First-principles data

Crystal, System, Functional, Remark, Energy change on reactive adsorption of the gas-phase molecule (negative if exothermic) [eV]
InMe2(OiPr) adsorbed on α-cristobalite SiO2(101) with 4.9 single silanols per nm², "coverage 0.61 per nm², reacted: InC5H14O (with H from the surface, on O)", ωB97M-V//r2SCAN+rVV10, "the same calculation in r2SCAN+rVV10 missed its lab check; counts from the monomer, though the vapour can be largely dimers; other products may be lower", -1.98
"SiH2 adsorption on OH- and H-covered Si(100)-2×1, one OH and one H per dimer, all OH on the same side of the row", "coverage 0.85 per nm², reacted: SiOH3 (with OH from the surface, on Si)", ωB97M-V//r2SCAN+rVV10, not checked against measurements; other products may be lower, -2.93